Simulation summary

DFT-PBE predicts that AlAs [R-3m] (on the lattice of AlSb) has an avg. NN distance r$_{NN}$ of 3.140 Å and an average distance from the As site to its 12 nearest neighbors of 3.206 Å.
DFT-PBEsol gives InScN$_2$ [C2/m] (+3.38% shear, axes [100] and [010]) an avg. NN distance r$_{NN}$ of 2.228 Å, a minimum first-shell distance around Sc of 2.199 Å and a longest center-to-vertex distance in the Sc coordination polyhedron of 2.332 Å.
DFT-PBE gives potassium metaniobate [Amm2] (+2% axial strain along [100] at fixed cross-section) an avg. NN distance r$_{NN}$ of 2.089 Å, a minimum first-shell distance around O of 1.871 Å and a longest center-to-vertex distance in the O coordination polyhedron of 2.043 Å.
DFT-PBEsol gives AlInN$_2$ [P3m1] (with the lattice vectors of GaAlN$_2$) an avg. NN distance r$_{NN}$ of 1.873 Å and an average distance from the In site to its 4 nearest neighbors of 2.004 Å.